First-principles data

electron-induced dipolar dissociation of gaseous GeF3Cl into F⁻ and GeF2Cl⁺ by r2SCAN-D4//ωB97X-D3(BJ) (remark: not checked against measurements) => thermochemical threshold Eth(0 K) 11.35 eV
ZrCo2Si2 (space group I4/mmm), (001) top surface, current in that plane and perpendicular to [100], single crystal with fully diffuse surfaces by r2SCAN + a Boltzmann size-effect model (remark: not checked against measurements; its bulk resistivity comes from a calculation that missed its lab check) => 295 K resistivity of a square nanowire, 5 nm × 5 nm cross-section 52.5 μΩ cm, 295 K resistivity of a square nanowire, 10 nm × 10 nm cross-section 35.4 μΩ cm, 295 K resistivity of a square nanowire, 20 nm × 20 nm cross-section 26.1 μΩ cm
wurtzite ZnO (space group P63mc), F on O's site next to N on O's site, charge +1, spin 1/2, about Cs symmetry, nucleus: O with 4 Zn at 1.97 to 1.99 Å, 3.16 Å from the atom with the most spin, mean of 2 alike by r2SCAN on HSE06 geometries (remark: in a test radical the isotropic part was over 25% off the all-electron value) => a_iso(¹⁷O) -13.4 MHz, anisotropic part b of the ¹⁷O hyperfine interaction (A∥ = a_iso + 2b) -9.36 MHz
interstitially incorporated Ge in amorphous Al2O3, mean over cells' lowest sites by HSE06 on r2SCAN geometries (remark: not checked against measurements; a learned potential made the glass) => transition level ε(4+/2+) measured from the VBM 1.89 eV, transition level ε(2+/0) measured from the VBM 3.77 eV
Mo(OH)* → MoO* + H* on the Si-terminated Mo5Si3(110) surface by r2SCAN+rVV10//rev-vdW-DF2 (remark: the same calculation in rev-vdW-DF2 missed its lab check; the barrier may be too low, as DFT didn't follow the whole path) => barrier height from the adsorbed reactant to the transition state 1.21 eV
glassy In2O3, In atom (bonded to 5 O at 2.05 to 2.44 Å), defect-free, quenched sample 4 by LAK on r2SCAN geometries (remark: such values missed their lab check, which had only other elements; a learned potential made the glass) => indium-115 quadrupolar coupling C_Q 150 MHz
ruthenium (space group P63/mmc), free-standing [10-10] nanowire (d = 0.47 nm), 6 atoms per repeat, 300 K, current along the wire by RPBE on rescaled r2SCAN geometries (remark: not checked against measurements) => ballistic conductance 2.83 G₀, ballistic conductance per unit cross-sectional area 1.24 ×10¹⁵ S/m², ballistic conductance per unit area normalised by its bulk value 0.896, conductivity normalised by its bulk value at the same constant τ 0.424, G↑/(G↑ + G↓) in the ballistic limit (↑ = majority spin) 35 %
amorphous Hf2Si2O5N2, reaction Si-N + HF → Si-F + H-N of one molecule with one Si-N bond, at one 1.68 Å bond picked as typical, with the attacked Si bonded to 3 O and 1 N, and the leaving N to 2 Si and 1 Hf at angles of 117° and 121° to the bond by PBE0-D3(BJ) on r2SCAN+rVV10 geometries (remark: a learned potential made the glass) => calculated zone-center band gap of the bare supercell before adding the molecule 4.96 eV
SiH2N(C(CH3)(NCH(CH3)2))(CH(CH3)2) adsorbed on Si-terminated NiSi2(111) by rev-vdW-DF2 => minimum bond length from adsorbed-species nitrogen to surface silicon 1.84 Å, shortest bond between an Si atom of the adsorbate and an Si atom of the surface 2.34 Å, d_max(C-C) within the adsorbate 1.53 Å, maximum C-N bond length within the adsorbate 1.50 Å, N-Si bond length of the adsorbed species 1.84 Å, maximum Si-H bond length within the adsorbate 1.50 Å
amorphous In-Ga-Zn-O (In:Ga:Zn = 5:1:3), O atom (bonded to 1 In, 1 Ga and 2 Zn; 3.51 Å from the defect) at an O vacancy (charge +2; the missing O was bonded to 1 Ga and 2 Zn; nearest metals Zn at 2.4 Å, Zn at 2.5 Å, Ga at 2.7 Å, In at 2.9 Å and Ga at 3.4 Å) by r2SCAN meta-GGA (remark: such values missed their lab check; a learned potential made the glass) => ¹⁷O NMR quadrupolar coupling parameter C_Q -4.02 MHz, asymmetry parameter of the nuclear quadrupole interaction 0.47
formation of CH3CCH2* and an adsorbed nitrogen atom from CH3C(CH2)N* on nitrogen-terminated ε-TaN(10-11) by rev-vdW-DF2 (remark: not checked against measurements) => reaction energy with each species adsorbed separately -0.13 eV
the reaction RhCl3* + Si* → RhCl2* + SiCl* on Rh(111) by optB88-vdW//rev-vdW-DF2 (remark: this method puts whole depositions too far uphill) => reaction energy with each species adsorbed separately -0.36 eV